Simulation summary

[HSE06-D3(BJ)//r2SCAN+rVV10 with a CCSD(T) cluster correction] (101)-oriented α-cristobalite SiO₂ with 4.9 single surface silanol groups per square nanometer, etch step (*O)3Si(CH3) + HF(g) + H2O(g) → (*O)3SiF + CH4(g) + H2O(g) (HF replacing CH3, with H2O as the proton's relay), computational cell spanning 1.63 nm² in the surface plane (remark: r2SCAN+rVV10 missed its lab check on barriers; a higher saddle may lie on the way; a lower path may exist; other bonds change too): E_act (adsorbed reactants → TS) = 2.37 eV, saddle-point energy relative to the separated-reactant asymptote = 1.17 eV, E(TS) − E(adsorbed products) = 3.00 eV